Simulation summary

The (001) surface of rock-salt SrS (Fm-3m) (12.1 Å film) was studied in GGA-PBEsol (remark: doubtful: it includes the strain energy of another functional's geometry), where its surface energy γ equals 0.45 J m⁻².
the (110) B2 ScRh surface (11.3 Å slab) was studied in rVV10, where its surface energy γ equals 1.77 J m⁻².
the (010) MoW5 surface (#65) (6.7 Å slab) was studied in EAM (force field), where its surface energy γ equals 2.62 J m⁻².
Within GGA-PBE, the (001) γ-TiCu surface (5.8 Å slab) (remark: doubtful: it includes the strain energy of another functional's geometry) is found to have a surface energy γ of 2.65 J m⁻².
the (110) L10 CoPt surface (11.3 Å slab) was studied in EAM (force field), where its surface energy γ equals 2.55 J m⁻².
The (11-20) surface of TaC (P63mc) (8.6 Å film) was studied in DFT-LDA (remark: doubtful: it includes the strain energy of another functional's geometry), where its surface energy γ equals 2.55 J m⁻². When TaC (phase not stated) is measured, the mean surface energy is 1.29 J/m² (1373 K).
The (010) surface of MnP-type CrP (Pnma) (7.5 Å film) was studied in MACE-MPA-0 (machine-learned potential), where its surface energy γ equals 1.93 J m⁻².
Within SevenNet-l3i5+D3(BJ) (machine-learned potential), the (100) Mg2CdHg2S5 surface (#119) (8.2 Å slab) (remark: doubtful: the cells may differ in a second way, such as a distortion that only some of them made, so their differences needn't come from the stated change) is found to have a surface energy γ of 0.54 J m⁻².